Simulation summary

GaCaP (Cmcm) / r²SCAN / calculated band-gap energy 0.0 eV
NiGd (Cmcm), transition: Curie / r2SCAN+U linear response, Monte Carlo / Curie temperature from linear-response exchange parameters 228 K; vs experimental value: Curie temperature 70 K (heat capacity)
ScZrNi2Sn2 (R3m) / the Boltzmann equation for a metal (on r2SCAN's electron-phonon coupling, with PBEsol's spin-orbit correction) / electron λ_mfp (300 K, r2SCAN, any SOC correction applied) 5.1 nm / resistivity due to electron-phonon scattering at 300 K 56.84 μΩ-cm / line resistivity at 8 nm linewidth and 300 K (square cross-section, r2SCAN with any spin-orbit coupling correction) 71.8 μΩ-cm / Drude relaxation time at 300 K (r2SCAN, with any spin-orbit correction) 13.4 fs / resistivity anisotropy ρ_max/ρ_min (r2SCAN, with any spin-orbit correction) 1.59 / lowest principal value of ρe-ph at 300 K from r2SCAN with any correction for spin-orbit interaction 49.84 μΩ-cm
Al5Sc3O12 (Ia-3d), temperature: 300 / Boltzmann equation in PBEsol / mean frequency-normalised phonon broadening at 300 K from Boltzmann transport with the PBEsol functional 3.02 %
In5AgTe8 (P-42m) / HSE06 with spin-orbit coupling where it matters, at 300 K / electron density-of-states effective mass (HSE06) 0.12 m0
YCuAl (P-62m) / r²SCAN / bulk modulus K 88 GPa
GaPd3Lu2 (P-3m1), (10-12) facet / r²SCAN / E_surf 1.1 J m⁻²
Al7Co2Fe2 (C2/m) / r2SCAN, with independent particles / thin-film extinction coefficient (k) at λ = 193 nm 2.73 / film n at 193 nm 1.37
Ti8C2N3 (R-3m) / r²SCAN / bulk modulus K 199 GPa
Ag4Ca3 (R-3) / r²SCAN / shear modulus of elasticity 16 GPa / Young's modulus of elasticity 42 GPa
Pd6La2H (Fm-3m), (211) facet / r²SCAN / E_surf 1.2 J m⁻²
InY2Se (Cmcm) / r²SCAN / total magnetic moment per atom 0.0 μB/atom
V4GaC3 (P63/mmc) / r²SCAN / lowest principal value of ρe-ph at 300 K from r2SCAN with any correction for spin-orbit interaction 25.18 μΩ-cm
ordered CuIn0.5Al0.5Se2 (I-4), (102) facet / r²SCAN / E_surf 0.5 J m⁻²
RuLuCa2O6 (P2_1/c) / r²SCAN / TD-DFT reflectivity R at λ = 58.4 nm 5.65 % / TD-DFT reflectivity R at λ = 30.4 nm 3.8 % / attenuation length at a wavelength of 58.4 nm from time-dependent DFT 10.0 nm / attenuation length at a wavelength of 30.4 nm from time-dependent DFT 9.2 nm
Cu2Y2SrO6 (I4/mmm) / r2SCAN+U / largest atomic magnetic moment 0.59 μ_B / volume magnetization μ0M 0.00 T / lowest energy among non-FM spin configurations, referenced to FM -184 meV per magnetic atom
Li2GaAlTe4 (I-4), window: 150 450 / HSE (remark: with a line 94% as strong at 196 cm⁻¹) / wavenumber of the most intense Raman band in the 150–450 cm⁻¹ region at the HSE06 level 303 cm^-1
FeTbSi (P4/nmm) / r2SCAN+DMFT at 600 K with a fixed double counting, paramagnetic, with an assumed rate for phonons (remark: with mostly assumed scattering) / DMFT-calculated specific electrical resistance at 600 K 91 μΩ-cm / DMFT thermopower in the paramagnetic state at 600 K -27 uV/K
Y3CBi (Cmmm) / r2SCAN, for the best-conducting or the mean polarisation (remark: above a zero of ε1 at 1.07 eV that is too damped to count) / lowest plasmon energy for the electric field along the most conductive direction or averaged over directions 14.87 eV
ZrMoAl (Amm2) / r2SCAN, for the best-conducting or the mean polarisation (remark: above a zero of ε1 at 1.58 eV that is too damped to count) / lowest plasmon energy for the electric field along the most conductive direction or averaged over directions 18.36 eV
K3Se2S (P-62m) / r²SCAN / calculated band-gap energy 1.1 eV
Nb3InO9 (P2_1/c), (001) facet / r2SCAN+rVV10 / E_surf 1.1 J m⁻²
Pt4B3 (C2/c), (101) facet / r²SCAN / E_surf 1.1 J m⁻²
VMnMg30O32 (P4/mmm) / Boltzmann equation in r2SCAN+U / mean fractional linewidth ⟨Γ/ω⟩ at T = 300 K from the r2SCAN+U phonon Boltzmann equation 0.78 %